{"compound": "an O vacancy near the interface of monoclinic HfO2(001) on amorphous SiO2", "system": "3.4 Å into the monoclinic HfO2 from interface 1, at a site bonded to 3 Hf", "method": "DFT-HSE06", "remark": "one site in one model; a metastable level; this method missed its lab check", "optical level for charge -1 to -2, above the valence-band maximum of monoclinic HfO2 [eV]": 5.92, "relaxation energy after the vertical transition from charge -1 to -2 [eV]": 0.74, "optical level for charge -2 to -1, above the valence-band maximum of monoclinic HfO2 [eV]": 4.41, "relaxation energy after the vertical transition from charge -2 to -1 [eV]": 0.78, "ΔQ (-1/-2) [amu^½ Å]": 2.7}